First-principles data

the dissociative attachment process e + TaCl2(NH2) → Cl⁻ + TaCl(NH2) in the gas phase was studied in CCSD(T)//ωB97X-D3(BJ) (remark: not checked against measurements; a ground state's spin is unsure), where its thermochemical reaction threshold ΔE(0 K) equals 1.31 eV.

the gas-phase ion-pair formation e⁻ + Ta(OMe)3 → Ta(OMe)2⁺ + OCH3⁻ + e⁻ was studied in PBE0-D3(BJ)//ωB97X-D3(BJ) (remark: not checked against measurements; a ground state's spin is unsure), where its thermochemical reaction threshold ΔE(0 K) equals 9.72 eV.

Within PBE0-D3(BJ)//ωB97X-D3(BJ), the appearance of H⁺ from gaseous GeH2(OH)2 under electron impact (co-products: GeH(OH)2 + 2 e⁻) (remark: not checked against measurements) is found to have a thermochemical reaction threshold ΔE(0 K) of 16.99 eV.

the gas-phase DEA reaction e⁻ + CrCl → Cr⁻ + Cl was studied in CCSD(T)//ωB97X-D3(BJ) (remark: not checked against measurements), where its thermochemical reaction threshold ΔE(0 K) equals 3.25 eV.

the appearance of Br⁺ from gaseous AlClBr2 under electron impact (co-products: AlClBr + 2 e⁻) was studied in ωB97M-V//ωB97X-D3(BJ) (remark: not checked against measurements), where its thermochemical reaction threshold ΔE(0 K) equals 15.91 eV.

Within r2SCAN-D4//ωB97X-D3(BJ), the gas-phase ion-pair formation e⁻ + GaMeBr2 → GaBr2⁻ + CH3⁺ + e⁻ (remark: not checked against measurements) is found to have a thermochemical reaction threshold ΔE(0 K) of 10.02 eV.

the reaction VO2(g) + e⁻ → VO⁻(g) + O(g) was studied in ωB97M-V//ωB97X-D3(BJ) (remark: not checked against measurements), where its thermochemical reaction threshold ΔE(0 K) equals 4.21 eV.

the gas-phase dissociative electron attachment e⁻ + PH2(OEt) → PH(OEt)⁻ + H was studied in PBE0-D3(BJ)//ωB97X-D3(BJ) (remark: not checked against measurements), where its thermochemical reaction threshold ΔE(0 K) equals 2.43 eV.